crystal  symmetry  system  method  result
AgVN2  I-42d  -  HSE06  calculated band gap 1.35 eV
BaIn2O4  Pnma  -  r2SCAN  shear modulus 63 GPa; Young's modulus 165 GPa
Sr23BeHf4O32  Cm  -  r2SCAN0  magnetic moment 0.00 μB per atom
MgGaO(BO3)  Pnma  -  HSE06  calculated band gap 5.29 eV
Co2Ge3Se3  R-3  -  r2SCAN  magnetic moment 0.00 μB per atom
Sr-gehlenite (Sr2Al2SiO7)  Cmm2  -  an estimate of Ce³⁺'s light (r2SCAN+U ΔSCF and a learned potential's force constants, scaled to measurement)  estimated energy of Ce³⁺'s 5d-4f emission 3.53 eV
Mn2FeAl3  P4/mmm  (001) surface  r2SCAN  surface energy 2.25 J/m²
PtBiSb  P2_13  -  r2SCAN  volume 24.4 Å³ per atom